crystal; space group; case; theory; remark; result
CdGa4Sb4Se; R3m; Sb vacancy defect, 3a position with (x, y, z) = (0, 0, 0.95); r2SCAN+rVV10 with HSE06 band edges; further charges may be stable; luminescence band width at 300 K for capture of an electron by the defect with charge 0 0.25 eV
TiGe2O6; C2/c; Ge-on-Ti antisite defect; r2SCAN with HSE06 band edges; further charges may be stable; "trap level Et − Ev (+/0) 1.00 eV; trap depth Ec − Et (+/0) 4.12 eV"
InTe; R-3m; Br on Te's site, in the growth that favours it most; r2SCAN+rVV10 with HSE06 band edges; -; "formation energy in the +1 charge state with the Fermi level at the valence band maximum 0.37 eV; formation energy in the -1 charge state with the Fermi level at the valence band maximum 1.90 eV; formation energy in the -2 charge state with the Fermi level at the valence band maximum 3.10 eV; formation energy in the -3 charge state with the Fermi level at the valence band maximum 4.24 eV"
tetragonal Fe2B; I4/mcm; dilute S solute; DFT (r2SCAN); it replaces B; "ΔH_sol at saturation 2.03 eV; misfit volume ΔV 5.7 Å³ per solute atom"
Zn4TeSe3; R3m; Te-on-Zn antisite defect, 3a position with (x, y, z) = (0, 0, 0.49); r2SCAN+rVV10 with HSE06 band edges; further charges may be stable; "trap level Et − Ev (+/0) 0.05 eV; trap depth Ec − Et (+/0) 1.47 eV; trap level Et − Ev (0/-) 1.06 eV; trap depth Ec − Et (0/-) 0.45 eV; trap level Et − Ev (-/2-) 1.34 eV; trap depth Ec − Et (-/2-) 0.18 eV"
CsN3O4; Pca21; (110) surface plane, terminated by NO over O, a half layer of N4O2 and Cs; DFT (r2SCAN); -; "change in distance of the outermost O atoms from the slab midplane on relaxation -0.20 angstrom; change in distance of the outermost N atoms from the slab midplane on relaxation -0.46 angstrom"
Mo0.5Ta0.5Se2; P63/mmc; random solid solution; r2SCAN+rVV10; -; mean absolute spin magnetic moment within Mo atomic spheres 0.13 Bohr magnetons
Sr0.375Ca0.625V3O7; Pnma; random solid solution; r2SCAN+U; -; mean atomic volume 13.2 Å³ per atom
1T-HfSe2; P-3m1; F at the Se position, at the chemical potential limit most favorable to the defect; r2SCAN+rVV10 with HSE06 band edges; -; formation energy ΔEf with the Fermi level at the center of the bandgap 0.52 eV
TlIrOCl4; C2/m; -; r2SCAN+rVV10; -; "E_exf 18.4 meV/Å²; exfoliation energy per atom 71 meV atom⁻¹; monolayer density of states at the Fermi level 0.73 per eV per atom; monolayer work function 6.88 eV; layer height h from lowest to highest nucleus 3.31 angstrom"
BaAl4S7; Pmn21; Mg at the Al position, 4b (0.25, 0.18, 0.42); r2SCAN with HSE06 band edges; further charges may be stable; "0–0 transition energy for electron capture starting from charge state 0 3.37 eV; lattice reorganization energy λ (e⁻ capture, initial q = 0) 0.80 eV; mean phonon energy ħω for electron capture at q = 0 34 meV; classical energy barrier to non-radiative electron capture by the defect in charge state 0 2.08 eV; free-to-bound emission peak (radiative electron capture, initial q = 0) 2.57 eV; luminescence band width at 300 K for capture of an electron by the defect with charge 0 0.51 eV"
HfZrO4; Pc; La on Hf's site next to W on Hf's site, an ordered alloy; hybrid DFT (HSE06); -; "E_bind (energy cost of separating the pair) for La_Hf× + W_Hf•• -> (La_Hf–W_Hf)•• 0.25 eV; E_bind (energy cost of separating the pair) for La_Hf′ + W_Hf•• -> (La_Hf–W_Hf)• 0.51 eV; E_bind (energy cost of separating the pair) for La_Hf′ + W_Hf• -> (La_Hf–W_Hf)× 0.32 eV; E_bind (energy cost of separating the pair) for La_Hf′ + W_Hf× -> (La_Hf–W_Hf)′ 0.06 eV; E_bind (energy cost of separating the pair) for La_Hf′ + W_Hf′ -> (La_Hf–W_Hf)′′ 0.00 eV"
HfTiN; Cmmm; (100) surface, ending in Ti over Hf2N2; DFT (r2SCAN); -; change in distance of the outermost Ti atoms from the slab midplane on relaxation -0.14 angstrom
Bi2Si3O9; P63/m; interstitial O, at the chemical potential limit most favorable to the defect; r2SCAN with HSE06 band edges; further charges may be stable; "formation energy in the 0 charge state with the Fermi level at the valence band maximum 3.45 eV; formation energy in the -1 charge state with the Fermi level at the valence band maximum 5.08 eV; formation energy in the -2 charge state with the Fermi level at the valence band maximum 7.77 eV"
LiZn(CO3)(OH); Pmn21; interstitial Li, in the growth that favours it most; r2SCAN with HSE06 band edges; further charges may be stable; formation energy in the +1 charge state with the Fermi level at the valence band maximum -1.51 eV
LiBO2; I-42d; Mn at the Li position; DD-RSH-CAM; -; "trap level Et − Ev (2+/+) 2.14 eV; trap depth Ec − Et (2+/+) 9.55 eV; trap level Et − Ev (+/2-) 9.39 eV; trap depth Ec − Et (+/2-) 2.31 eV; trap level Et − Ev (2-/3-) 10.72 eV; trap depth Ec − Et (2-/3-) 0.97 eV"
γ′-Cu3Al; -; dilute Sc impurity; DFT (r2SCAN); it replaces Al; "ΔH_sol at saturation 0.77 eV; misfit volume ΔV 7.0 Å³ per solute atom"
BaSb2Se4; P21/c; Ba-on-Sb antisite defect, 4e site (0.4, 0.03, 0.59); hybrid DFT (HSE06); further charges may be stable; "trap level Et − Ev (+/-) 0.06 eV; trap depth Ec − Et (+/-) 1.59 eV"
BN; -; Ni migration by the interstitial mechanism, zinc-blende, charge +2, unpaired electrons: 2; hybrid DFT (HSE06); "In earlier runs, with structures that HSE06 relaxed itself, its barrier was 1.55 eV, so r2SCAN's may not suit this or the later methods; this method missed its lab check"; E_mig for diffusion in three dimensions 1.39 eV
NiCu3; R-3m; (10-11) surface plane, terminated by Cu over Ni; DFT (r2SCAN); -; workfunction 4.62 eV
La3AgSiSe7; P63; Ag vacancy; DD-RSH-CAM; -; "trap level Et − Ev (+/0) 0.35 eV; trap depth Ec − Et (+/0) 2.18 eV; trap level Et − Ev (0/-) 0.66 eV; trap depth Ec − Et (0/-) 1.87 eV"
rock-salt ScSb; -; (111) surface plane, terminated by a half layer of Sc over Sb; r2SCAN+rVV10; -; change in distance of the outermost Sc atoms from the slab midplane on relaxation -0.62 angstrom
Co2N; Pnnm; dilute O solute on N's site; DFT (r2SCAN); -; "ΔH_sol at saturation 1.37 eV; misfit volume ΔV 5.7 Å³ per solute atom"
Sc2Co21B6; Fm-3m; dilute O at the B position; DFT (r2SCAN); -; "ΔH_sol at saturation 5.26 eV; misfit volume ΔV 1.1 Å³ per solute atom; impurity magnetic moment 0.2 Bohr magnetons"
SrY2Si3O10; P-1; O vacancy, site 2i at 0.03 0.71 0.04, in the growth that favours it most; r2SCAN with HSE06 band edges; -; formation energy ΔEf with the Fermi level at the center of the bandgap 1.25 eV
pyrite-type SiAs2; Pa-3; neutral Si vacancy, Si-rich; DFT (r2SCAN); ends as As on Si's site beside a vacancy of As; energy of formation 1.65 eV
ScAsS; Pnma; (101) surface plane, terminated by Sc over S; DFT (r2SCAN); -; surface formation energy 0.89 J m-2
rhombohedral BaBiO3; R-3; (0001) surface plane, terminated by a half layer of Bi over BaO3; DFT (r2SCAN); -; change in distance of the outermost Bi atoms from the slab midplane on relaxation -0.12 angstrom
Ga0.75Fe0.25As; F-43m; random solid solution; DFT (r2SCAN); -; mean absolute spin magnetic moment within Fe atomic spheres 3.39 Bohr magnetons
TlAg2IrBr8; P2/m; -; hybrid DFT (HSE06); -; calculated monolayer band gap 1.26 eV
CsLiHgTe2; I-4m2; Hg vacancy; r2SCAN+rVV10 with HSE06 band edges; further charges may be stable; "no. of unpaired electrons for defect charge +2 0.00; no. of unpaired electrons for defect charge 0 0.00; no. of unpaired electrons for defect charge -1 1; no. of unpaired electrons for defect charge -2 0.00"
SnSeS; P63mc; -; r2SCAN+rVV10; -; "calculated monolayer band gap 1.31 eV; calculated Eg,dir (monolayer) 1.74 eV; calculated monolayer band gap with spin-orbit coupling 1.17 eV"